## Bi2Sb4Se2Te7 [Cm], -3% biaxial strain in the (100) plane
PBE+D3(BJ) results
energy relative to the unstrained cell: 15.72 meV/atom
mean in-plane stress, positive in tension: -2.848 GPa

## strontium nitride chloride [R-3m, #166], (0001)-plane biaxial strain: -4.5%
PET-MAD-S 1.6 (machine-learned potential) results
energy relative to the unstrained cell: 36.70 meV/atom
mean in-plane stress, positive in tension: -5.891 GPa

## Sc3In2N5 [R-3m, #166], (0001)-plane biaxial strain: +1.6%
CHGNet 0.3.0 (machine-learned potential) results
energy relative to the unstrained cell: 4.665 meV/atom
mean in-plane stress, positive in tension: 3.692 GPa

## In4GaP3Sb2 [R3m, #160], (0001)-plane biaxial strain: -0.75%
PET-MAD-S 1.6 (machine-learned potential) results
energy relative to the unstrained cell: 1.106 meV/atom
mean in-plane stress, positive in tension: -0.813 GPa

## SnPbSeTe [P2_1/m, #11], under biaxial strain of +2.4% in the (100) plane, other dimensions fixed
DFT (LDA) results
remark: doubtful
energy relative to the unstrained cell: 11.12 meV/atom

## wurtzite ZnSe [P63mc], +2.4% biaxial strain in the (10-10) plane
DFT (LDA) results
energy relative to the unstrained cell: 8.930 meV/atom
mean in-plane stress, positive in tension: 2.941 GPa

## BaHf2O5 [C2/m, #12], uniaxial strain ε = +0.75% along [010]
MACE-MPA-0 (machine-learned potential) results
energy relative to the unstrained cell: 0.534 meV/atom
uniaxial stress, positive in tension: 1.504 GPa

## FeCoPdCu [Pmmm, #47], (001)-plane biaxial strain: -1.5%
EAM (force field) results
remark: doubtful: it relaxed to a cell whose proportions differ from the given one's by over 8%
energy relative to the unstrained cell: 2.150 meV/atom
mean in-plane stress, positive in tension: -1.932 GPa

## SnSiGe2 [P3m1, #156], uniaxial strain ε = +2.4% along [1-100]
PET-MAD-S 1.6 (machine-learned potential) results
energy relative to the unstrained cell: 3.713 meV/atom
uniaxial stress, positive in tension: 2.030 GPa

## In4Ga4P5As3 [Cm], +1.6% uniaxial strain along [010], other dimensions held
SevenNet-l3i5 (machine-learned potential) results
energy relative to the unstrained cell: 2.120 meV/atom
uniaxial stress, positive in tension: 1.710 GPa

## Hg2SSe [P-4m2, #115], (001)-plane biaxial strain: +0.5%
DFT (r2SCAN) results
remark: doubtful: it includes the strain energy of another functional's geometry
energy relative to the unstrained cell: 0.786 meV/atom

## Na2TaNbO6 [R-3, #148], uniaxial strain ε = -3% along [0001]
DFT (LDA) results
energy relative to the unstrained cell: 7.038 meV/atom
uniaxial stress, positive in tension: -6.557 GPa

## Ga2AlAs3 [P3m1, #156], under biaxial strain of +2.4% in the (0001) plane, other dimensions fixed
PET-MAD-S 1.6 (machine-learned potential) results
energy relative to the unstrained cell: 13.20 meV/atom
mean in-plane stress, positive in tension: 3.644 GPa

## BiFe2SbO6 [Cm], +2% biaxial strain in the (100) plane
SevenNet-0 (machine-learned potential) results
energy relative to the unstrained cell: 3.986 meV/atom
mean in-plane stress, positive in tension: 2.173 GPa

## Ge5Si3 [P3m1, #156], uniaxial strain ε = +1.6% along [1-100]
DFT-PBEsol results
energy relative to the unstrained cell: 2.418 meV/atom
uniaxial stress, positive in tension: 2.239 GPa

## aluminum chloride [C2/m, #12], (001)-plane biaxial strain: +1.2%
PET-MAD-S 1.6+D3(BJ) (machine-learned potential) results
energy relative to the unstrained cell: 2.047 meV/atom
mean in-plane stress, positive in tension: 1.205 GPa

## MgZnO2 [Pmn2_1, #31], under biaxial strain of +1% in the (001) plane, other dimensions fixed
rigid-ion Morse (force field) results
energy relative to the unstrained cell: 2.194 meV/atom
mean in-plane stress, positive in tension: 2.773 GPa

## BaSrO2 [R-3m], -1.2% biaxial strain in the (11-20) plane
PET-OMat-S (machine-learned potential) results
energy relative to the unstrained cell: 2.734 meV/atom
mean in-plane stress, positive in tension: -1.844 GPa

## CdCu3O4 [Pm], +3.6% biaxial strain in the (001) plane
DFT (r2SCAN) results
remark: doubtful: it includes the strain energy of another functional's geometry
energy relative to the unstrained cell: 8.521 meV/atom

## β-Ge3N4 [P63/m], -1.5% biaxial strain in the (0001) plane
DFT-PBEsol results
energy relative to the unstrained cell: 7.166 meV/atom
mean in-plane stress, positive in tension: -6.245 GPa

## HfZrTiN3 [Imm2], -0.75% uniaxial strain along [100]
SevenNet-l3i5 (machine-learned potential) results
energy relative to the unstrained cell: 0.617 meV/atom
uniaxial stress, positive in tension: -2.332 GPa

## GaAl3As4 [Amm2, #38], uniaxial strain ε = -3% along [100]
CHGNet 0.3.0 (machine-learned potential) results
energy relative to the unstrained cell: 1.531 meV/atom
uniaxial stress, positive in tension: -0.701 GPa

## HfSe2, sheet, +0.8% biaxial strain in its plane
DFT (LDA) results
energy relative to the unstrained cell: 1.229 meV/atom
mean in-plane stress, positive in tension: 0.700 N/m

## Zn2TeSe [P-4m2, #115], (100)-plane biaxial strain: -1%
RPBE results
energy relative to the unstrained cell: 1.312 meV/atom
mean in-plane stress, positive in tension: -0.807 GPa

## B1 lanthanum arsenide, uniaxial strain ε = +1.5% along [110]
optB88-vdW results
energy relative to the unstrained cell: 1.908 meV/atom
uniaxial stress, positive in tension: 1.366 GPa

## Ba2FeVO6 [Pmm2, #25], (100)-plane biaxial strain: -3%
DFT-PBEsol results
remark: doubtful
energy relative to the unstrained cell: 10.29 meV/atom

## MgHfFe2Pt2 [Imm2], -1% biaxial strain in the (001) plane
MACE-MPA-0 (machine-learned potential) results
energy relative to the unstrained cell: 2.528 meV/atom
mean in-plane stress, positive in tension: -2.637 GPa

## Cd2TeSe [P-4m2], -1.5% biaxial strain in the (001) plane
PBEsol+D3(BJ) results
energy relative to the unstrained cell: 1.780 meV/atom
mean in-plane stress, positive in tension: -0.596 GPa

## SnGe3Te4 [C2/m, #12], uniaxial strain ε = -2.4% along [100]
DFT (r2SCAN) results
energy relative to the unstrained cell: 3.526 meV/atom
uniaxial stress, positive in tension: -1.573 GPa

## Ga2AlP3 [P3m1, #156], uniaxial strain ε = +1.2% along [1-100]
DFT-PBE results
energy relative to the unstrained cell: 1.208 meV/atom
uniaxial stress, positive in tension: 1.527 GPa

## CuAlCr4S8 [F-43m, #216], (111)-plane biaxial strain: -1%
PET-OMat-S (machine-learned potential) results
energy relative to the unstrained cell: 1.941 meV/atom
mean in-plane stress, positive in tension: -1.711 GPa

## NbMnB4 [Pmmm, #47], uniaxial strain ε = +1.5% along [010]
MACE-MPA-0 (machine-learned potential) results
energy relative to the unstrained cell: 1.546 meV/atom
uniaxial stress, positive in tension: 3.870 GPa